According to AM05, a (010)-oriented NiSi surface in Pmmn (8.2 Å thin film) has a density of states at the Fermi energy of 0.259 states/eV per atom.